DFT results

GaO(OH) [R3m] by r²SCAN → shear modulus 50 GPa, Young's modulus 132 GPa
rhombohedral mercury indium telluride (HgIn2Te4) [R3] by r²SCAN → formation energy -0.40 eV per atom
trigonal sodium barium indium telluride (NaBaInTe2) [P3m1] by HSE06 → calculated least direct gap 1.81 eV, calculated band gap with spin-orbit coupling 1.54 eV
hexagonal iridium boride (Ir2B3) [P63/mmc], (10-10) slab by r²SCAN → surface energy 1.48 J/m²
In6Ga [Pbcm] by r²SCAN → formation energy 0.04 eV per atom
trigonal MgSnTeO6 [P312] by r²SCAN → formation energy -1.76 eV per atom
tetragonal V-Re-Mn compound V2ReMn [P4/mmm] by r²SCAN → shear modulus 114 GPa, Young's modulus 279 GPa
cubic barium magnesium silicide (Ba6Mg23Si) [Fm-3m] by r²SCAN, at 300 K with vibrations → volume at 300 K with vibrations by r2SCAN 30.52 Å³ per atom
hexagonal Zr4P3Te [P-6m2] by r²SCAN → formation energy -1.45 eV per atom
rhombohedral rubidium yttrium scandium sulfide (Rb2YScS4) [R-3m] by r²SCAN → formation energy -2.06 eV per atom
rhombohedral copper gallium aluminum oxide (Cu5Ga2Al3O10) [R-3m] by r²SCAN → formation energy -1.97 eV per atom
rhombohedral vanadium beryllium silicide (V3Be7Si2) [R3m] by r²SCAN → volume 9.9 Å³ per atom
tetragonal Li-Ag compound LiAg4 [I4/m] by r²SCAN → resistivity at 300 K 3.6 μΩ cm
trigonal thorium ruthenium phosphide (ThRu2P2) [P3221], temperature: 300 by r²SCAN → lattice thermal conductivity in its best direction at 300 K by the Boltzmann equation in r2SCAN 6.68 W/(m K), mean lattice thermal conductivity with one isotope of each element at 300 K by the Boltzmann equation in r2SCAN 5.27 W/(m K), share of the heat-carrying phonons' scattering that is by four-phonon collisions at 300 K by the Boltzmann equation in r2SCAN 2.4 %, free path beyond which half of the heat is carried at 300 K by the Boltzmann equation in r2SCAN 79.9 nm, lattice thermal conductivity along a at 300 K by the Boltzmann equation in r2SCAN 4.46 W/(m K), lattice thermal conductivity along b at 300 K by the Boltzmann equation in r2SCAN 4.46 W/(m K)
cubic magnesium bismuth nitride (Mg3BiN) [Pm-3m], gap: own, wavelength: 365, period: 100, width: 30, height: 150 by Meep, on r²SCAN → wire-grid extinction ratio at 365 nm 58.4 dB, wire-grid transmittance at 365 nm 57 %
orthorhombic barium palladium antimonide (BaPd3Sb4) [Cmcm] by r²SCAN → volume 26.0 Å³ per atom
hexagonal perovskite BaNiO3 by r²SCAN+U → shear modulus 30 GPa, Young's modulus 81 GPa
rhombohedral Hf4CN3 [R-3m] by r²SCAN, from the optical spectrum → plasma energy of the free electrons 7.42 eV
orthorhombic sodium gold sulfide (Na3Au5S4) [Ccce] by r²SCAN → volume 23.1 Å³ per atom
monoclinic niobium oxide (Nb2O5) [P21/c] by r²SCAN → density 5.06 g/cm³, energy above competing phases 36 meV/atom, cohesive energy 6.70 eV/atom [experiment: Nb2O5 (phase not stated): density = 4.6 g/cm³ (given as specific gravity), cohesive energy = 6.85 eV per atom (atomization enthalpy at 298 K, from measured heats, thermochemical cycle)]
monoclinic NbOBr2 [C2] by HSE06 → calculated band gap 1.73 eV
KHgSbTe3 [Pmn21] by r²SCAN → formation energy -0.47 eV per atom
triclinic TlCu3In6SiTe13 [P1] by an optimally tuned hybrid (PBE-based, with a spin-orbit correction) → calculated excess of the least direct gap over the band gap, by the optimally tuned hybrid 0.05 eV
tetragonal ordered In0.5Al0.5P [P-4m2] by r²SCAN+rVV10 → formation energy -0.53 eV per atom
HfNb6Mo5 [P-3m1] by r²SCAN → formation energy -0.09 eV per atom
rhombohedral titanium aluminum carbide (Ti5Al2C3) [R-3m] by r²SCAN → net magnetic moment 0.00 μB per atom
monoclinic ScSbO4 [P21/c] by r²SCAN → lattice thermal conductivity in its best direction at 300 K by the Boltzmann equation in r2SCAN 24.00 W/(m K), ratio of the lattice thermal conductivity to the linear expansion at 300 K in r2SCAN 5.44 MW/m
monoclinic nickel silicide (Ni5Si3) [C2/c], (311) slab, ISPIN = 1 by r²SCAN → surface energy 2.06 J/m²
monoclinic ordered Hf0.5Ti0.5O2 [P2/c] by r²SCAN (remark: without LO-TO splitting) → highest zone-center phonon frequency 802 cm⁻¹
tetragonal beryllium molybdenum oxide (BeMoO4) [I-4] by r²SCAN → formation energy -2.36 eV per atom
triclinic tin tungsten oxide (Sn3WO6) [P-1] by HSE06 → calculated band gap 2.82 eV
tetragonal ZnGa2GeN4 [I-42m], temperature: 300 by Boltzmann equation in PET-MAD, on a structure that the potential relaxed and DFT didn't → mean lattice thermal conductivity at 300 K by the Boltzmann equation in a learned potential 90.80 W/(m K), lattice thermal conductivity in its best direction at 300 K by the Boltzmann equation in a learned potential 92.06 W/(m K), lattice thermal conductivity in its worst direction at 300 K by the Boltzmann equation in a learned potential 90.16 W/(m K), ratio of the best direction's lattice thermal conductivity to the worst's at 300 K by the Boltzmann equation in a learned potential 1.02, mean lattice thermal conductivity with one isotope of each element at 300 K by the Boltzmann equation in a learned potential 101.62 W/(m K), mean width of the phonons, as a share of their frequency, at 300 K by the Boltzmann equation in a learned potential 0.39 %